Simulation summary

We ran HSE06 on TlSr2BiO5 (space group Immm) and found that its calculated band gap is 2.87 eV.
When tetragonal Cu9GeZn2 (space group P4/mmm) is calculated with r2SCAN, the formation energy is -0.04 eV per atom.
We ran HSE12 on tetragonal BiPd6Te2 (space group I4mm) and found that its cell volume per atom is 19.5 Å³ per atom.
When Sn2Cd2S3Se (space group P4/mmm) is calculated with MACE-MPA-0 (machine-learned potential), the elastic constant C44 is 16.35 GPa, the νH is 0.326, the polycrystalline longitudinal sound velocity is 3.793 km s⁻¹, the polycrystalline shear wave velocity is 1.926 km s⁻¹ and the Debye temperature from elastic constants is 223.9 K.
When tetragonal Ge2Os2Pu (space group I4/mmm) is calculated with PBEsol+SOC, the average DOS within approximately ±0.2 eV of the Fermi level is 1.560 states/eV per atom, the max. atomic spin moment ms is 4.521 μB and the maximum absolute site-resolved orbital moment m_orb is 2.376 μB.
When monoclinic ordered PbMg0.5Zn0.5Te2 (space group Pm) is calculated with HSE06, the Te-site bond distance averaged over the first neighbor shell is 2.853 Å.
When monoclinic ordered PdTe0.5Se1.5 (space group Pc) (+1.5% biaxial strain in the (010) plane) is calculated with rev-vdW-DF2, the average DOS within approximately ±0.4 eV of the Fermi level is 0.576 states/eV per atom, the energy difference ΔE with respect to the unstrained lattice is 2.410 meV atom⁻¹ and the average of the two in-plane principal stresses (tension taken as positive) is 1.379 GPa.
When orthorhombic Ir4MnMo3 (space group Cmmm) is calculated with optPBE-vdW, the net spin moment is 0.19 μB per atom.
When tetragonal CuF2LiPb2S2 (space group P-4m2) (-1.2% biaxial strain in the (001) plane) is calculated with PBE0-1/3, the calculated minimum direct band gap is 3.401 eV.
We ran HSE06 on tetragonal HfS2 (space group P42/nmc) and found that its cell volume per atom is 20.3 Å³ per atom.
When triclinic F7PbSb (space group P-1) (at 2 GPa) is calculated with HSE06, the electron band mass is 1.02 m0.
We ran GW (G0W0 from PBEsol) on triclinic C7H6N4Se3 (space group P-1) and found that its calculated band gap is 3.35 eV.